Simulation summary

formula & space group & case & observed & functional & compression modulus [GPa] \\
\hline
KTlBr2 & R-3m & on the lattice of KTlI2 & - & r²SCAN & 6 \\
FePt3Ni2 & Cmmm & - & - & PBEsol & 246 \\
TiNi$_{7}$ & P$\bar{6}$m2 & with the lattice vectors of VNi$_{7}$ & - & PBEsol & 249 \\
Hg7Al & Fm-3m & - & - & PBEsol & 42 \\
delta-Gd$_{6}$UO$_{12}$ & - & - & - & MACE-MPA-0 (machine-learned potential) & 133 \\
Zr$_{3}$PbO & Cmcm & - & - & SevenNet-0 (machine-learned potential) & 129 \\
Pb$_{7}$STe$_{6}$ & C2/m & - & - & SevenNet-0 (machine-learned potential) & 38 \\
NiAu4Cu3 & Pmmm & - & - & r²SCAN & 163 \\
Cu$_{2}$TlAlSe$_{4}$ & Ama2 & - & - & MACE-MPA-0 (machine-learned potential) & 47 \\
ordered Sr$_{0.75}$Ca$_{0.25}$O & Cmmm & - & - & rigid-ion Morse (force field) & 84 \\
Ru2Te & P63/mmc & - & - & r²SCAN & 183 \\
GaAs & P63/mmc & - & GaAs (zincblende, F-43m): bulk modulus 74.8 GPa & r²SCAN & 80 \\
Y4AlP5 & I4/m & - & - & PET-OMAD-S (machine-learned potential) & 90 \\
BaPb$_{3}$O$_{4}$ & Cmmm & - & - & MACE-MPA-0 (machine-learned potential) & 84 \\
Nb$_{5}$Pb & Cmmm & - & - & PET-OMat-S (machine-learned potential) & 152 \\
Ca$_{3}$Fe$_{2}$O$_{5}$Br$_{2}$ & I4/mmm & - & - & MACE-MPA-0 (machine-learned potential) & 46 \\